The point defect Sn_Si in cubic CSc3Si (space group Pm-3m, No. 221) (1 in 7) was studied in r2SCAN+rVV10, where its average DOS within approximately ±0.4 eV of the Fermi level equals 0.426 states/eV per atom.
Within HISS, the point defect Zn_Cu in tetragonal Cu2V3 (space group I4/mmm, No. 139) (1 in 10) is found to have an average DOS within approximately ±0.4 eV of the Fermi level of 0.475 states/eV per atom.
Within optB88-vdW, a neutral B vacancy in W2B (space group I4/mcm) (24-atom cell) is found to have an average DOS within approximately ±0.4 eV of the Fermi level of 0.538 states/eV per atom.
Within DFT-PBEsol, the point defect v_B⁰ in hexagonal B3Pd7 (space group P63mc, No. 186) (40-atom cell) is found to have an average DOS within approximately ±0.4 eV of the Fermi level of 0.371 states/eV per atom.
Within DFT-HSE06, Ir3RhIn4 (space group I4/mmm) is found to have an average DOS within approximately ±0.4 eV of the Fermi level of 0.357 states/eV per atom.
Within DFT-r2SCAN, the point defect Ge_C (site 1 of 2) in rhombohedral CSi6 (space group R3m, No. 160) (1 in 8) is found to have an average DOS within approximately ±0.4 eV of the Fermi level of 0.063 states/eV per atom.
Within HSE06+D3(BJ), trigonal Mo3S5Se3V (space group P3m1, No. 156) is found to have an average DOS within approximately ±0.4 eV of the Fermi level of 0.045 states/eV per atom, a spin polarisation near the Fermi level of 9.37 % and a maximum site-projected spin moment of 1.125 μB.
orthorhombic As4Ca2MnNi3 (space group C222, No. 21) was studied in DFT-r2SCAN, where its average DOS within approximately ±0.4 eV of the Fermi level equals 0.400 states/eV per atom, its spin polarisation near the Fermi level equals 13.45 % and its maximum site-projected spin moment equals 3.702 μB.
Within HSE06+D3(BJ), the point defect Sc_Zr (site 1 of 2) in trigonal HfSe2Te2Zr (space group P3m1, No. 156) (1 in 6) is found to have an average DOS within approximately ±0.4 eV of the Fermi level of 0.136 states/eV per atom.
Within TM, orthorhombic CuMn2Sn2 (space group Pmma, No. 51) is found to have an average DOS within approximately ±0.4 eV of the Fermi level of 0.611 states/eV per atom, a spin polarisation near the Fermi level of -23.12 % and a maximum site-projected spin moment of 3.085 μB.
The point defect Mn_Mo (next to 8 Mo) in cubic Mo3Nb (space group Fm-3m, No. 225) (4.17% Mn) was studied in r2SCAN+rVV10, where its average DOS within approximately ±0.4 eV of the Fermi level equals 0.525 states/eV per atom.
The point defect Sn_Al in tetragonal Ag3AlLa (space group I4mm, No. 107) (1 in 5) was studied in r2SCAN+SOC, where its average DOS within approximately ±0.4 eV of the Fermi level equals 0.601 states/eV per atom.
Within SG4, the point defect Pd_Mg⁰ in cubic MgPdPt6 (space group Fm-3m, No. 225) (32-atom cell) is found to have an average DOS within approximately ±0.4 eV of the Fermi level of 1.152 states/eV per atom.
orthorhombic GeRh2 (space group Pnma, No. 62) was studied in HISS, where its average DOS within approximately ±0.4 eV of the Fermi level equals 0.444 states/eV per atom.
Within vdW-DF3-opt1, the point defect Bi_Ta in rhombohedral MoS4Ta (space group R3m, No. 160) (1 in 4) is found to have an average DOS within approximately ±0.4 eV of the Fermi level of 0.221 states/eV per atom.
Ba2Zn2GeSn (space group P-6m2) was studied in BLYP, where its average DOS within approximately ±0.4 eV of the Fermi level equals 0.287 states/eV per atom.